| compound | symmetry | case | theory | calculated direct band gap [eV] |
|---|---|---|---|---|
| AuCl3 | P21/c | at 4 GPa | evGW0@PBEsol | 2.940 |